Simulation summary

HfNI (hafnium nitride iodide) (space group Pmmn), orbitals: Hf I N by r²SCAN+D4 -> N p contribution to the monolayer valence band maximum 21 %, Hf s-orbital character of the CBM in the freestanding monolayer 0.0 %, Hf d character at the conduction band minimum of the free-standing monolayer 99 %, I s-orbital character of the CBM in the freestanding monolayer 0.0 %, monolayer CBM I(p) fraction 0.0 %, N s-orbital character of the CBM in the freestanding monolayer 0.0 %